Calculated properties

CrRh2Ir (Amm2) by r2SCAN → N_3d(EF) of Cr in states/(eV·Cr atom) 1.07, N_4d(EF) of Rh in states/(eV·Rh atom) 0.85, N_5d(EF) of Ir in states/(eV·Ir atom) 0.75
AlNi4La2Si (P-3m1) by r2SCAN → N_5d(EF) of La in states/(eV·La atom) 0.77, N_4f(EF) of La in states/(eV·La atom) 0.092, N_3d(EF) of Ni in states/(eV·Ni atom) 0.54, N_3p(EF) of Al in states/(eV·Al atom) 0.77, N_3p(EF) of Si in states/(eV·Si atom) 0.50
Pu3TlK2O12 (R-3m) by r²SCAN+U → 6d orbital population per Pu atom (occupied states) 1.6, mean energy of the filled plutonium 6d states measured from the valence band edge -3.53 eV, 5f orbital population per Pu atom (occupied states) 4.8, mean energy of the filled plutonium 5f states measured from the valence band edge -2.03 eV, 2p orbital population per O atom (occupied states) 4.4, mean energy of the filled oxygen 2p states measured from the valence band edge -2.34 eV
In3Cu4Ca2 (Cmce) by r2SCAN → shortest Cu–Cu bond length 2.62 Å, first-neighbor distance r(Cu–In) 2.65 Å, first-neighbor distance r(Ca–Cu) 2.88 Å